compound	space group	method	result
orthorhombic Ca2ZnSb2	Ibam	hybrid DFT (HSE06)	calculated E_g (direct) 0.75 eV; calculated band gap in the presence of spin-orbit coupling 0.00 eV
rhombohedral LuUO4	R-3m	r2SCAN+U	average Bader charge of Lu 2.26 e; average Bader charge of U 2.87 e; average Bader charge of O -1.28 e
orthorhombic Sc2Ag3Sn3	Pmmm	DFT (r2SCAN)	electric field gradient V_zz at Sc 0.88 ×10²¹ V/m²; EFG asymmetry parameter η at the Sc site 0.12; magnitude of the Sc quadrupole coupling constant 4.68 MHz; frequency of the uppermost Sc NQR line 1.00 MHz
monoclinic Y6BiP2Te3	C2/m	r2SCAN+rVV10	density of states at the Fermi level 0.28 per eV per atom
tetragonal Pd9CuIn2	P4/mmm	DFT (r2SCAN)	In 5p orbital occupancy per atom 1.9; barycentre of the filled part of the In 5p band referenced to the Fermi energy -3.71 eV
hexagonal ZrCo3B2	P6/mmm	DFT (r2SCAN)	electric field gradient V_zz at Zr 4.43 ×10²¹ V/m²; EFG asymmetry parameter η at the Zr site 0.00; magnitude of the Zr quadrupole coupling constant 18.8 MHz; frequency of the uppermost Zr NQR line 5.65 MHz; electric field gradient V_zz at Co 2.20 ×10²¹ V/m²; EFG asymmetry parameter η at the Co site 0.34
tetragonal RuPd	P4/nmm	DFT (r2SCAN)	magnitude of the Pd quadrupole coupling constant 35.9 MHz; frequency of the uppermost Pd NQR line 10.8 MHz
triclinic CaAg2ZnF8	P-1	DFT (r2SCAN)	mean combined spin moment of each Ag atom and the polarization it induces 1 Bohr magnetons